First-principles data

Formula	Symmetry	System	Functional	Result
Mg2Ga2SeS4	P-3m1, no. 164	-	r2SCAN+rVV10	net magnetic moment μ 0.00 μB per atom
MnCoGe	Pnma	-	DFT (r2SCAN)	mean atomic volume 13.0 Å³ per atom
Cd2(BF4)As	I-42d, no. 122	-	r2SCAN+rVV10	formation energy -2.06 eV atom⁻¹
AgIrS2	R3m, no. 160	-	hybrid DFT (HSE06)	formation energy -0.41 eV atom⁻¹
Hf6O	P-31c	-	DFT (r2SCAN)	ρph(300 K) along the most conductive axis 51.69 micro-ohm cm; resistivity anisotropy ρ_max/ρ_min 1.50; phonon contribution to the resistivity at 77 K (Ziman formula, r2SCAN meta-GGA) 12.67 micro-ohm cm; temperature coefficient of the phonon-limited resistivity at 300 K in r2SCAN 0.351 % per K; Drude momentum relaxation time at T = 300 K calculated with r²SCAN 12.7 fs; ħω_p (r²SCAN) 2.41 eV
delta′-NbN	P63/mmc	(20-21) surface	DFT (r2SCAN)	surface energy per unit area 2.47 J/m²
V2Fe4GeSi	R-3m	-	DFT (r2SCAN)	B0 192 GPa
WBSe3	P-3m1, no. 164	-	r2SCAN+rVV10	r2SCAN phonon thermal conductivity in the a direction at 300 K from Boltzmann transport theory 74.38 W/(m·K); lattice thermal conductivity along the b axis at 300 K (BTE, r2SCAN) 74.38 W/(m·K); κL along c at 300 K (r2SCAN-BTE) 0.76 W/(m·K); κ-weighted median phonon MFP (r2SCAN, BTE, 300 K) 165.3 nm; mean κ_lat at 300 K with no phonon–isotope scattering (r2SCAN phonon BTE) 70.98 W/(m·K); relative weight of four-phonon processes in the scattering of heat-conducting phonons at 300 K (r2SCAN Boltzmann transport) 3.1 %
CuBeAuGeTe4	I-4, no. 82	-	HSE06+D3	mean atomic volume 25.5 Å³ per atom
CaCdSi	F-43m, no. 216	-	r2SCAN+rVV10	theoretical density 4.10 g/cm3; decomposition energy (negative if stable) 84 meV atom⁻¹; energy of cohesion 3.15 eV atom⁻¹
Ru6Ag7Ge2Si3	P4/mmm	spin-orbit: if heavy	DFT (r2SCAN)	ρ(300 K) for 8 nm × 8 nm wire (r2SCAN, SOC-corrected where applicable) 15.3 micro-ohm cm
TmY2O3BrCl2	P-3m1, no. 164	-	r2SCAN+D4	mean atomic volume 19.6 Å³ per atom